First-principles data

At the DFT (r2SCAN) level, the (010) surface of CuCr2O6 in P-1 (ending in half a plane of Cu over O, from the bulk band edges) shows an ionization energy of 6.09 eV.
At the r2SCAN+rVV10 with HSE06 band edges level, In vacancy in CuInGeSe4 in I-4 (remark: further charges may be stable) shows a transition level above valence band (0/-1) of 0.07 eV, a transition level below conduction band (0/-1) of 1.67 eV, a transition level above valence band (-2/-3) of 1.02 eV and a transition level below conduction band (-2/-3) of 0.71 eV.
At the hybrid DFT (HSE06) level, the O-Cd pair (O_N–Cd_Ga) in α-GaN shows a binding energy (positive if they attract) (Cd_Ga(-1) + O_N(+1) → Cd_Ga–O_N(0)) of 0.96 eV.
According to DFT (r2SCAN), the (100) surface of SrAu2InAl in P4/nmm (ending in SrAu2InAl over SrAu2InAl) has an outer atoms move out from slab middle (Sr) of -0.08 Å, an outer atoms move out from slab middle (Au) of -0.15 Å, an outer atoms move out from slab middle (In) of 0.13 Å and an outer atoms move out from slab middle (Al) of 0.13 Å.
According to DFT (r2SCAN), the orthorhombic ScMgNi(001) surface in Cmcm (top layer a half-occupied layer of ScMgNi, then ScMgNi) has a surface energy of 1.44 J/m2.
At the DFT (r2SCAN) level, the (110) surface of MnFe4SiB2 in I4/mcm (ending in 2 Fe over Mn2Si2 and, on the other side, ending in B over Fe4B2) shows a mean surface energy of 2.44 J/m² and a mean tensile surface stress averaged over directions of 3.3 N/m.
According to r2SCAN+rVV10, the monoclinic Rb3BP2(001) surface in C2/c (top layer Rb, then P, from the bulk band edges) has an ionization energy of 2.33 eV.
According to hybrid DFT (HSE06), Si on Ga's site next to interstitial H in CuAu-I ordered InGaAs2 in P-4m2 (an ordered alloy) (remark: Si_Ga–H_i(+2) can rearrange into a lower defect) has a binding energy (positive if they attract) (Fermi level at the valence band's top) of -0.20 eV.
According to r2SCAN with HSE06 band edges, S on O's site in Sb2O3 in Pccn (site 8e at 0.15 0.06 0.86) (remark: further charges may be stable) has a unpaired electrons (charge +2) of 0.00, a unpaired electrons (charge +1) of 1 and a unpaired electrons (charge 0) of 0.00.
At the DD-RSH-CAM level, a Se vacancy defect (Vac_Se) in tetragonal La4Si2O7Se3 in I41/amd (site 4a at 0 0.75 0.12) (remark: further charges may be stable) shows a transition level above valence band (+2/+1) of 2.43 eV, a transition level below conduction band (+2/+1) of 1.46 eV, a transition level above valence band (+1/0) of 3.17 eV and a transition level below conduction band (+1/0) of 0.72 eV.
According to DFT (r2SCAN), the hexagonal LaPt2Zn3(10-11) surface in P6/mmm (top layer a half-occupied layer of Zn, then Pt) has a work function of 4.06 eV.
At the hybrid DFT (HSE06) level, the hexagonal BaSn3O4(10-10) surface in P-62c (top layer Sn, then 2 O, from the bulk band edges) shows an electron affinity of 2.79 eV.
At the hybrid DFT (HSE06) level, the rhombohedral Sb2Se3(0001) surface (top layer Se, then Sb, from the bulk band edges) shows an electron affinity of 4.90 eV. Measurements on Sb2Se3 (Pnma) find an electron affinity of 4.15 eV.
According to r2SCAN with HSE06 band edges, a Dy substitutional on Zr (Dy_Zr) in cubic Mg6ZrO8 in Fm-3m (remark: further charges may be stable; The perfect crystal gains by a distortion that a defect or a carrier set off in another calculation, so it is probably unstable at 0 K, and these numbers are for the undistorted form; 4f levels left out) has a transition level above valence band (0/-1) of 1.78 eV and a transition level below conduction band (0/-1) of 4.43 eV.
According to DFT (r2SCAN), the (111) surface of Li2AgSn in F-43m (ending in half a plane of Li over Ag) has a work function of 3.43 eV.
At the DFT (r2SCAN) level, the orthorhombic Y3Mg2RhIr2In(010) surface in Amm2 (top layer a half-occupied layer of Mg, then Ir) shows a work function of 3.53 eV.